Calculated properties

Pu3Cd (P4mm)
functional: PBEsol
DOS within ~0.4 eV of EF: 2.521 states/eV per atom
G_Hill: 28.15 GPa
Young's modulus (Voigt–Reuss–Hill average): 75.66 GPa
elastic stiffness constant C11: 136.3 GPa
elastic stiffness constant C12: 71.92 GPa
elastic stiffness constant C13: 74.03 GPa

mu-Nb6Co7 (#166)
functional: PBEsol+SOC
DOS within ~0.4 eV of EF: 1.391 states/eV per atom
maximum atom-resolved spin moment: 0.987 μ_B
maximum absolute m_orb over all atomic sites: 0.100 μ_B

Cd1 Cu2 Pt4 Sc8 Zn1 (#10), -2.4% biaxial strain in the (001) plane, other dimensions held
functional: HISS
DOS within ~0.4 eV of EF: 0.410 states/eV per atom

As1 B4 Mo10 P1 (#97), -2% uniaxial strain along [100]
functional: PBEsol
DOS within ~0.4 eV of EF: 0.648 states/eV per atom
strain energy: 5.275 meV/atom
uniaxial stress (+ tensile, − compressive): -6.810 GPa

Pt3 S3 Se1 Te2 (#156), P3m1 order with 67% unlike pairs
functional: OFR2
DOS within ~0.4 eV of EF: 0.279 states/eV per atom

Zr4Ni5Au3Sn4 (P-43m)
functional: r2SCAN+rVV10
remark: doubtful
DOS within ~0.4 eV of EF: 0.349 states/eV per atom

Pt4ZnO8 (R-3m)
functional: r2SCAN-L
DOS within ~0.4 eV of EF: 0.464 states/eV per atom

Ge4 Pd1 Ru7 (#164)
functional: PBEsol
DOS within ~0.4 eV of EF: 0.751 states/eV per atom
spin polarization near the Fermi level: -14.69 %
maximum atom-resolved spin moment: 0.857 μ_B

Be8 Ta3 Zr1 (#69)
functional: PBEsol+SOC
DOS within ~0.4 eV of EF: 0.390 states/eV per atom

Au5 Ge6 Pd3 Sn2 Sr4 (#42)
functional: HSE06
DOS within ~0.4 eV of EF: 0.353 states/eV per atom

Fe8Li3ZnGe4 (I4/mmm)
functional: LDA
DOS within ~0.4 eV of EF: 0.932 states/eV per atom
spin polarization near the Fermi level: -52.09 %
maximum atom-resolved spin moment: 1.810 μ_B

Al2 Cu2 S6 Zn1 (#1)
functional: r2SCAN
DOS within ~0.4 eV of EF: 0.485 states/eV per atom

C6 Mo2 Si3 Zr1 (#156)
functional: HSE06
DOS within ~0.4 eV of EF: 0.235 states/eV per atom

CuPTe3 (P42/mnm)
functional: PBEsol
DOS within ~0.4 eV of EF: 0.494 states/eV per atom

Mn7 Nb6 (#166)
functional: r2SCAN
DOS within ~0.4 eV of EF: 1.226 states/eV per atom

Cu1 Ga3 (#136)
functional: r2SCAN
DOS within ~0.4 eV of EF: 0.375 states/eV per atom

Se3 Sn1 Te1 V1 (#12), on the lattice of VPtSe3Te
functional: PBEsol
DOS within ~0.4 eV of EF: 0.618 states/eV per atom
spin polarization near the Fermi level: 31.05 %
maximum atom-resolved spin moment: 0.880 μ_B

C1 Cr3 N5 Ti3 (#156)
functional: r2SCAN+rVV10
DOS within ~0.4 eV of EF: 0.364 states/eV per atom
spin polarization near the Fermi level: 36.62 %
maximum atom-resolved spin moment: 2.875 μ_B

Cr1 Ni6 Ta1 (#25)
functional: PBEsol
DOS within ~0.4 eV of EF: 0.891 states/eV per atom
maximum atom-resolved spin moment: 1.424 μ_B

S7 Sn3 Te1 W1 (#6)
functional: LDA
DOS within ~0.4 eV of EF: 0.274 states/eV per atom

Mo1 S8 Ti1 V2 (#25)
functional: v2-sregTM
DOS within ~0.4 eV of EF: 0.462 states/eV per atom
spin polarization near the Fermi level: 22.60 %
maximum atom-resolved spin moment: 0.812 μ_B

Co2 Ni1 Ru3 Ti1 W1 (#24), at 4 GPa
functional: r2SCAN
DOS within ~0.4 eV of EF: 0.908 states/eV per atom

Hf1 Pb1 Rh1 (#62), on the lattice of HfRhGe
functional: HISS
DOS within ~0.4 eV of EF: 0.344 states/eV per atom

B12 Lu1 (#225), on the lattice of NpB12
functional: LDA+SOC
DOS within ~0.4 eV of EF: 0.074 states/eV per atom